DFT results

crystal, space group, system, theory, remark, calculated band-gap energy [eV], measured
Ti-Nb compound Ti₅Nb, "P6̄2m, No. 189", -, r2SCAN meta-GGA, -, 0.0, -
A15 V₃Al, -, -, AM05, -, 0.0, "band gap 0 eV (A15, a metal, no gap)"
barium strontium calcium oxide (Ba₂SrCaO₄), "P2/m, No. 10", +3.6% shear deformation between [100] and [010], HSE06 hybrid DFT, -, 3.6, -
yttrium scandium indium nitride (YScInN₃), "P3m1, No. 156", under biaxial strain of -0.75% in the (101̄0) plane, SG4, -, 1.1, -
TlInZnSiTe₄, "I222, No. 23", +1.5% axial strain in the [100] direction, HSE06 hybrid DFT, -, 0.6, -
V-Cu-Pd compound V₂Cu₅Pd, "C222, No. 21", -, PBEsol+DMFT, not the ground state, 0.0, -
lanthanum iridium bismuth oxide (LaIrBiO₆), "P312, No. 149", -, OFR2, -, 0.0, -
Mg₂BeHgZn₂Te₆, "C2, No. 5", -, DD-RSH-CAM, -, 2.4, -